The recoil ejection of HfCl from the surface of a-HfO2, initially bare, with O swapped for 2 Cl at 2.5 nm⁻² (Hf at z_top − 3.63 Å (z_top = highest atom), HfCl kicked as one unit along the outward normal with its shared ligands, bonded to the surface via 3 Hf-O, 3 Hf-Cl and 1 Cl-Hf, A = 1.19 nm², T = 0 K, 19.79 eV recoil, single trajectory, fragment = kicked atoms + ligands that went with them − any that came off) was studied in r²SCAN molecular dynamics (remark: may be off, as the trajectory didn't conserve energy well; a learned potential made the glass), where its rise of the departing fragment (at 410.27 fs) equals 6.52 Å, its rise of the departing fragment (at 452.27 fs) equals 7.03 Å and its rise of the departing fragment (at 506.12 fs) equals 7.51 Å.